First-principles data

Formula	Symmetry	System	Theory	Remark	Result
Ta4B3Sn	P6_3/mmc	V(Ta)⁰ defect (6-fold site), 48-atom supercell	HSE06	-	density of states within about 0.4 eV of the Fermi level 0.228 states/eV per atom
In4NAs2Sb	R3m	V(In)⁰ defect (next to 3 As and 1 Sb), 32-atom supercell	r²SCAN	-	density of states within about 0.4 eV of the Fermi level 0.280 states/eV per atom
Ta3MoAs4P4	Cm	V(As)⁰ defect (site 2 of 4), 36-atom supercell	r2SCAN+SOC	-	density of states within about 0.4 eV of the Fermi level 0.220 states/eV per atom
strontium titanium ruthenium oxide Sr3Ti2RuO9	Cmmm	substitutional vanadium impurity at the Ti site, 1/4 substitution	MS1	doubtful	density of states within about 0.4 eV of the Fermi level 0.121 states/eV per atom; spin polarisation near the Fermi level -57.05 %; net spin moment of the cell 3 μB; largest spin moment on one atom 1.266 μB
palladium zirconium molybdenum selenide PdZrMoSe6	Cm	V(Se)⁰ defect (site 5 of 6), 27-atom supercell	rMGGAC	-	density of states within about 0.4 eV of the Fermi level 0.318 states/eV per atom
Ti-Ta-Co compound Ti2TaCo3	P4/mmm	-	AM05	-	density of states within about 0.4 eV of the Fermi level 1.028 states/eV per atom
Fe16Co4Ni11Pt	Fmmm	-	PBEsol	-	density of states within about 0.4 eV of the Fermi level 1.044 states/eV per atom; spin polarisation near the Fermi level -19.56 %; largest spin moment on one atom 2.584 μB
B2 NiAl	-	Mo(Ni) defect, 1/16 substitution	GAM	-	density of states within about 0.4 eV of the Fermi level 0.508 states/eV per atom
titanium platinum oxide Ti3PtO	I4/mcm	-	BEEF-vdW	-	density of states within about 0.4 eV of the Fermi level 0.986 states/eV per atom
TaPd2	Immm	Co substituting for Pd, 1 in 18	PBEsol	-	density of states within about 0.4 eV of the Fermi level 0.620 states/eV per atom
chromium molybdenum fluoride CrMoF6	R-3	Bi(Mo) defect, 1/4 substitution	PBEsol	-	density of states within about 0.4 eV of the Fermi level 0.099 states/eV per atom; spin polarisation near the Fermi level 97.93 %; net spin moment of the cell 21 μB; largest spin moment on one atom 2.692 μB
InGa2N2As	Imm2	V(As)⁰ defect, 30-atom supercell	r2SCAN+SOC	-	density of states within about 0.4 eV of the Fermi level 0.116 states/eV per atom
C14 HfFe2	P63/mmc	Nb substituting for Hf, 1 in 12	r²SCAN	-	density of states within about 0.4 eV of the Fermi level 0.551 states/eV per atom; spin polarisation near the Fermi level -0.60 %; net spin moment of the cell 42.17 μB; largest spin moment on one atom 2.325 μB
calcium zirconium nitride CaZr5N6	C2/m	-	HISS	-	density of states within about 0.4 eV of the Fermi level 0.219 states/eV per atom
titanium gallium carbide Ti8GaC4	I4/m	O(i)⁰ defect, 26-atom supercell	r²SCAN	-	density of states within about 0.4 eV of the Fermi level 0.498 states/eV per atom
Hf3C2N	P-3m1	-	rMS-RPBEl	-	density of states within about 0.4 eV of the Fermi level 0.150 states/eV per atom
ordered NiTe0.5Se1.5	-	2D sheet	HSE03	-	density of states within about 0.4 eV of the Fermi level 0.309 states/eV per atom
Fe-Co-Pd compound FeCoPd6	P4/mmm	Ir(Co) defect, 1/4 substitution	PBEsol	-	density of states within about 0.4 eV of the Fermi level 1.232 states/eV per atom; spin polarisation near the Fermi level -45.68 %; net spin moment of the cell 26.97 μB; largest spin moment on one atom 3.252 μB
Ti9In3O2	P-3m1	Zr substituting for Ti (13-fold site), 1 in 18	HSE06	-	density of states within about 0.4 eV of the Fermi level 0.581 states/eV per atom
niobium silicide Nb3Si2	P4/mbm	Sc(Nb) defect (6-fold site), 1/18 substitution	HSE06	-	density of states within about 0.4 eV of the Fermi level 0.409 states/eV per atom
yttrium iridium rhodium boride Y2Ir4RhB4	Fmmm	Pd(Ir) defect (site 1 of 2), 1/12 substitution	HSE06	-	density of states within about 0.4 eV of the Fermi level 0.244 states/eV per atom
Sc3As2Te	P6_3/mmc	Te(Sc)⁰ defect (next to 3 As and 3 Te), 48-atom supercell	LDA	-	density of states within about 0.4 eV of the Fermi level 0.346 states/eV per atom
titanium sulfide Ti2S3	R-3	Sn(Ti) defect (site 2 of 3), 1/12 substitution	HSE06	-	density of states within about 0.4 eV of the Fermi level 0.363 states/eV per atom
TiMoC	R3m	-	HSE06	-	density of states within about 0.4 eV of the Fermi level 0.503 states/eV per atom